Task: estimate the vdW-DF result for intermetallic MgTaIr2 (space group No. 123).
Answer: density of states within about 0.2 eV of the Fermi level 0.689 states/eV per atom and mean Fermi velocity 4.131 10⁵ m/s